Calculations on substitutional Cl on the Ni site at the Σ3 (111)[1-10] symmetric tilt grain boundary of CsCl-type NiAl (substituting for Ni 1.7 Å from the boundary plane, one solute atom per 0.57 nm²) with r²SCAN (remark: not checked against measurements) yield a segregation energy relative to a substitutional site in bulk NiAl (negative = favorable segregation) of -0.07 eV.